r2SCAN predicts that Zn2Ga5Al2 (space group Ima2) has a volume-specific absorption cross-section σ_abs/V of a small sphere in H₂O (400–700 nm) of 4.6 μm²/μm³ and a volume-specific absorption cross-section σ_abs/V of a small sphere in H₂O (700–1350 nm) of 1.5 μm²/μm³.

r2SCAN predicts that Mg2Ag2Al (space group Immm) has a volume-specific absorption cross-section σ_abs/V of a small sphere in H₂O (400–700 nm) of 12 μm²/μm³ and a volume-specific absorption cross-section σ_abs/V of a small sphere in H₂O (700–1350 nm) of 4.2 μm²/μm³.